Sc2C (space group #164), point defect Ta_Sc, 1 out of 18 / DFT-PBEsol / ΔE_sub 0.1 eV
La2PtAl3 (space group #166), point defect Zn_Al, 1 out of 12 / r2SCAN+SOC / ΔE_sub 0.4 eV
La3ScO6 (space group #36), point defect H_O (site 1 of 4), 1 out of 24 / hybrid DFT (HSE06) (remark: doubtful: the cells may differ in a second way, such as a distortion that only some of them made, so their differences needn't come from the stated change) / ΔE_sub 6.2 eV
Ir2Ga (space group #10), point defect Rh_Ir (next to 6 Ga and 7 Ir), 1 out of 16 / vdW-DF2 (remark: doubtful: it includes the strain energy of another functional's geometry) / ΔE_sub -0.5 eV
CoSi4 (space group #139), point defect Ni_Co, 1 out of 5 / SevenNet-0 (machine-learned potential) / ΔE_sub 0.6 eV
NaYP2O7 (space group P21), Si substituting for P (site 1 of 2), 1 in 8 / DFT (r2SCAN) / ΔE_sub 1.5 eV
SrMg4AgZn2 (space group #166), point defect In_Ag, 1 out of 4 / DFT (LDA) (remark: doubtful: it includes the strain energy of another functional's geometry) / ΔE_sub 0.3 eV
Zr3GeO8 (space group Fmm2), H substituting for O (4-fold site), 1 in 16 / TM (remark: doubtful: it includes the strain energy of another functional's geometry) / ΔE_sub 5.4 eV
fergusonite LaNbO4, point defect Se_O (site 2 of 2), 1 out of 16 / DFT-PBEsol / ΔE_sub 4.5 eV
Ti2Ge (space group I4/mmm), Sn substituting for Ge, 1 in 10 / DFT (LDA) (remark: doubtful: it includes the strain energy of another functional's geometry) / ΔE_sub 1.1 eV
CaC6 (space group #166), point defect Zr_Ca, 1 out of 8 / hybrid DFT (HSE06) (remark: doubtful) / ΔE_sub 1.0 eV
delta-WN (space group P-6m2), Ni substituting for W, 1 in 18 / DFT (r2SCAN) / ΔE_sub -1.4 eV
Ir5Al6 (space group C2/m), Sn substituting for Al (12-fold site), 1 in 18 / DFT-PBEsol / ΔE_sub 1.6 eV
scheelite-type CaMoO4, point defect Ge_O, 1 out of 16 / DFT (r2SCAN) (remark: doubtful: the cell isn't fully relaxed) / ΔE_sub 7.6 eV
Sc2PBi (space group #194), point defect As_Bi, 1 out of 8 / PET-OMat-S (machine-learned potential) / ΔE_sub -0.8 eV
BaSrSn2Se4 (space group P2/m), Bi substituting for Se (next to 1 Ba, 3 Sn and 2 Sr), 1 in 16 / hybrid DFT (HSE06) (remark: doubtful: it includes the strain energy of another functional's geometry) / ΔE_sub 2.6 eV